Cu6CdO8 (space group Fm-3m); DFT-r2SCAN; formation enthalpy: -0.8 eV/atom
Mg2N2Sr (space group P-3m1, No. 164); DFT-HSE06; formation enthalpy: -0.7 eV/atom
GaIrMg (space group Pnma, No. 62); DFT-r2SCAN; formation enthalpy: -0.5 eV/atom
LaNi3In6 (space group Pmmn); DFT-r2SCAN; formation enthalpy: -0.4 eV/atom
LiLa2TaO6 (space group P21/c); HSEsol; formation enthalpy: -3.3 eV/atom
Al3MoTm2 (space group R-3m, No. 166); DFT-r2SCAN; formation enthalpy: -0.5 eV/atom
CeHf3O8 (space group P1, No. 1); DFT-r2SCAN; formation enthalpy: -3.7 eV/atom
AgCaSr2 (space group Pnma, No. 62); DFT-r2SCAN; formation enthalpy: -0.1 eV/atom
Au5Pr2Zn5 (space group Pmmm, No. 47); r2SCAN+rVV10; formation enthalpy: -0.5 eV/atom
GeMnO4Zn (space group R-3, No. 148); DFT-HSE06; formation enthalpy: -1.8 eV/atom
YSBr (space group Pmmn); r2SCAN+rVV10; formation enthalpy: -2.3 eV/atom
AgBaInSn2 (space group I4mm, No. 107); DFT-r2SCAN; formation enthalpy: -0.5 eV/atom
Cr3GeC (space group Cmcm); DFT-r2SCAN; formation enthalpy: 0.0 eV/atom
Mn3Nb6O11 (space group P-3m1); DFT-r2SCAN; formation enthalpy: -2.4 eV/atom
CuEr3S7Si (space group P63, No. 173); r2SCAN+rVV10; formation enthalpy: -1.8 eV/atom
Pb3SnTe4 (space group P4/mmm); HSE06+D3; formation enthalpy: -0.4 eV/atom